Simulation summary

Calculations on Ga2AlSbAs2 (space group P3m1) with PET-MAD-S 1.6 (machine-learned potential) yield an enthalpy of formation of -0.36 eV/atom.

With r2SCAN+D3(BJ), we obtain for zinc-blende AlP (space group F-43m) (-3% uniaxial strain along [110]) a lowest zone-centre optic mode frequency (negative when imaginary) of 447.9 cm^-1.